Simulation summary

formula; space group; case; functional; remark; result
O-vacancy defect in a-In-Ga-Zn-O of metal composition In:Ga:Zn = 1:3:2 (atomic); -; O site with 2 Ga + 1 Zn neighbours, averaged over 3 sites, EF = CBM, ½O2 reference; hybrid DFT (HSE06); "a learned potential made the glass; not checked against measurements"; defect formation energy E^f[X^q] for q = +2 4.66 eV
H-capped Ge(111) (H:Ge = 1:1 in the top layer) carrying 0.8 adsorbed O per nm²; -; removal of one surface atom as GeO(g), simulation cell with a 1.25 nm² cross-section parallel to the surface; RPBE//r2SCAN+rVV10; "not checked against measurements; an upper bound"; energy required for removal at the least strongly held site found, any ligands being taken from the surface 2.86 eV
AuAl2; Fm-3m; Nb diffusing by the vacancy mechanism, substitutional on the Al site, paired with an Al vacancy, chemical potentials limited by the elemental phases or spontaneous vacancy formation, competing compounds neglected; RPBE on r2SCAN geometries; "the same calculation in r2SCAN missed its lab check; diffusion in real samples may be far faster"; "diffusion activation energy at the equilibrium vacancy concentration under Au-rich conditions 1.74 eV; diffusion activation energy at the equilibrium vacancy concentration under Al-rich conditions 2.37 eV"
antimonselite (Sb2Se3); -; P in an interstitial position (P_i); r2SCAN+rVV10 with HSE06 band edges; a lower state may be missing; zero-phonon line for hole capture in charge state +2 0.83 eV
HfZrO4; Pc; Ga on Hf's site next to W on Hf's site, polar orthorhombic phase, Hf and Zr in alternate (001) planes, charge -2, spin 3/2, about C1 symmetry, nucleus: Ga with 6 O at 1.93 to 2.19 Å, part of the defect, 3.52 Å from the atom with the most spin; PBEsol on HSE06 geometries; -; spin-up minus spin-down electron count in the atom's Voronoi cell 0.009 electrons
uncovered (111) face of aluminum; -; "band of the antisymmetric C-H stretch of CH3 bonded to Si (the higher in wavenumber of 2 such; 2 modes per cell) at the reacting site after the step SiMe3(NMe2) → SiMe3* + NMe2*, cell covering 1.1 square nanometres"; DFT-PBEsol; the product may have lower forms; d_avg of the bonds involved in the stretching mode 1.103 Å
amorphous indium gallium zinc oxide with an atomic ratio of In:Ga:Zn = 1:3:6; -; "O atom (neighbours Ga at 1.87 Å (which has 4 O), Zn at 1.99 Å (4 O), Zn at 2.02 Å (4 O), Zn at 2.26 Å (3 O); 3.45 Å from the defect) at an O vacancy (charge 0; the missing O was bonded to 4 Zn; nearest metals Zn at 1.6 Å, Zn at 1.8 Å, Zn at 1.8 Å, Zn at 2.9 Å and Zn at 3.1 Å)"; HSE06 ΔSCF on r2SCAN geometries; "not checked against measurements; a learned potential made the glass"; O 1s core-level binding energy shift relative to the O average in the defect-free film -0.01 eV
a-InZnO (In:Zn = 1:3); -; "Zn atom (bonded to 4 O; 3.70 Å from the defect) at an O vacancy holding one H (charge +1; as H on metal; the missing O was bonded to 1 In and 3 Zn; nearest metals Zn at 2.0 Å, Zn at 2.1 Å, In at 2.4 Å, Zn at 2.8 Å and Zn at 3.4 Å)"; HSE06 on r2SCAN geometries; "such values missed their lab check; a learned potential made the glass"; ⁶⁷Zn quadrupolar coupling constant C_Q 12.8 MHz
alpha-Al2O3; R-3c; Ru on the Al site (RuAl), charge +2, spin 3/2, about C3 symmetry, nucleus: Al with 6 O at 1.80 to 2.06 Å, 2.88 Å from the atom with the most spin, mean of 3 alike; hybrid DFT (HSE06); -; "e²qQ/h of ²⁷Al -3.51 MHz; ηQ 0.12; spin-up minus spin-down electron count in the atom's Voronoi cell 0.003 electrons; l = 0 projected spin population in the atom's PAW sphere 0.001 electrons; spin-up minus spin-down p occupation in the atom's PAW sphere 0.001 electrons"
ferroelectric orthorhombic HfO2; -; Sr-Sr pair (SrHf–SrHf), charge 0, spin 1, about C1 symmetry, nucleus: O with 1 O at 1.46 Å, 2 Hf at 2.09 to 2.56 Å and 2 Sr at 2.39 to 2.48 Å, part of the defect, 3.35 Å from the atom with the most spin; DD-PBE0 on HSE06 geometries; the electron may be partly the host's own; "isotropic hyperfine parameter a for ¹⁷O 0.26 MHz; anisotropic ¹⁷O hyperfine coupling constant b (A∥ = a + 2b) -0.35 MHz; ¹⁷O quadrupole coupling constant -19.1 MHz; spin-up minus spin-down electron count in the atom's Voronoi cell 0.001 electrons"
gaseous Rh(C2H4)2(C2H5)(acac)I; -; acac: acetylacetonate; ωB97X-D3(BJ); -; electric dipole moment 6.12 D
zinc-blende InP; F-43m; O on P's site next to a vacancy of In, charge -2, C3v symmetry; HSE06 at r2SCAN's lattice; the cell may be too small; ⟨d(O–In)⟩ (defect O, 3 neighbors, 64-site cell, 1 k-point) 2.187 Å
CdTe; F-43m; in compression along [100], other stresses relaxed; DFT (r2SCAN); past the first instability in r2SCAN; transverse strain ε_[010] under an applied compressive strain of 30% 12.8 %
initially bare Au(100), after adsorbing 11.9 I per nm²; -; 1.34 nm² cell; rev-vdW-DF2//r2SCAN+rVV10; "a lower structure may exist; a rebuilt layer, which a real surface needn't reach; r2SCAN+rVV10 missed its lab check on level shifts"; "work function 5.54 eV; Φ(modified) − Φ(unmodified) 0.23 eV"
gas-phase reaction Nb(N(CH3)2)5 + H → Nb(CH3NCH2)(N(CH3)2)4 + H2; -; -; transition-state theory with Eckart tunneling on PW6B95-D3(BJ)//ωB97X-D3(BJ); not checked against measurements; "log10(k∞/cm³ molecule⁻¹ s⁻¹) at 100 °C -10.8; log10(k∞/cm³ molecule⁻¹ s⁻¹) at 200 °C -10.7; log10(k∞/cm³ molecule⁻¹ s⁻¹) at 300 °C -10.6; log10(k∞/cm³ molecule⁻¹ s⁻¹) at 400 °C -10.5"
CH3CH2I adsorbed on Ir(111) already carrying 2.9 PF3 adsorbates per square nanometre; -; 1.03 nm² of surface per periodic cell; rev-vdW-DF2; -; "net Bader charge of the adsorbate 0.34 e; change in work function due to adsorption -0.85 eV; maximum harmonic vibrational wavenumber of the adsorbate 3069 1/cm"